First-principles data

| crystal | method | Vickers hardness (empirical model) [GPa] | polycrystalline P-wave velocity [km s⁻¹] | aggregate shear-wave velocity VS [km s⁻¹] | elastic Debye temperature θD [K] | experiment |
|---|---|---|---|---|---|---|
| gallium(III) antimonide-I | vdW-DF2 | 3.042 | 3.475 | 2.069 | 210.9 | Knoop hardness = 4.48 GPa (sphalerite, varies by 0.27 GPa with indenter orientation), longitudinal speed of sound = 4.26 km/s (298 K), transverse speed of sound = 2.52 km/s, Debye temperature = 266 K (referred to 0 K) |